Fe₂ScO₂(BO₃) [Pbam]
functional: r²SCAN+U
CBM effective mass: 2.70 m_e

CH₃N₅OZn [Pbcm]
functional: r²SCAN+rVV10
CBM effective mass: 3.10 m_e